First-principles data

r2SCAN meta-GGA predicts that YCu4Au8 (I4/mmm) (remark: metallic, and in good metals electrons carry most of the heat) has a B/G of 4.33, a longitudinal wave speed c_L of 3.47 km/s, a shear wave velocity of 1.46 km/s, a mean acoustic wave velocity of 1.65 km/s, a θ_D of 192 K and a κ_L,min of 0.55 W m⁻¹ K⁻¹.
r2SCAN meta-GGA predicts that BaMn2AsN2 (P-1) has a B/G of 1.94, a longitudinal wave speed c_L of 3.60 km/s, a shear wave velocity of 1.99 km/s, a mean acoustic wave velocity of 2.22 km/s, a θ_D of 245 K and a κ_L,min of 0.58 W m⁻¹ K⁻¹.
r2SCAN meta-GGA gives CaCuAu (C2/m) (remark: metallic, and in good metals electrons carry most of the heat) a B/G of 2.77, a longitudinal wave speed c_L of 3.59 km/s, a shear wave velocity of 1.77 km/s, a mean acoustic wave velocity of 1.99 km/s, a θ_D of 218 K and a κ_L,min of 0.54 W m⁻¹ K⁻¹.
r2SCAN meta-GGA gives Hf2V3Ga (R-3m) (remark: metallic, and in good metals electrons carry most of the heat) a B/G of 2.12, a longitudinal wave speed c_L of 4.43 km/s, a shear wave velocity of 2.38 km/s, a mean acoustic wave velocity of 2.66 km/s, a θ_D of 309 K and a κ_L,min of 0.78 W m⁻¹ K⁻¹.
r2SCAN meta-GGA gives PtAgIn4 (P4/mmm) (remark: metallic, and in good metals electrons carry most of the heat) a B/G of 2.92, a longitudinal wave speed c_L of 3.49 km/s, a shear wave velocity of 1.69 km/s, a mean acoustic wave velocity of 1.90 km/s, a θ_D of 199 K and a κ_L,min of 0.47 W m⁻¹ K⁻¹.
r2SCAN meta-GGA predicts that ScCrRh6 (P4/mmm) (remark: metallic, and in good metals electrons carry most of the heat) has a B/G of 1.88, a longitudinal wave speed c_L of 5.97 km/s, a shear wave velocity of 3.33 km/s, a mean acoustic wave velocity of 3.71 km/s, a θ_D of 456 K and a κ_L,min of 1.2 W m⁻¹ K⁻¹.
r2SCAN meta-GGA gives Sr2LaNbO6 (C2/m) a B/G of 2.82, a longitudinal wave speed c_L of 5.95 km/s, a shear wave velocity of 2.92 km/s, a mean acoustic wave velocity of 3.28 km/s, a θ_D of 394 K and a κ_L,min of 1.1 W m⁻¹ K⁻¹.
r2SCAN meta-GGA gives Ti2CoIr (P4/mmm) (remark: metallic, and in good metals electrons carry most of the heat) a B/G of 2.02, a longitudinal wave speed c_L of 5.76 km/s, a shear wave velocity of 3.15 km/s, a mean acoustic wave velocity of 3.51 km/s, a θ_D of 433 K and a κ_L,min of 1.1 W m⁻¹ K⁻¹.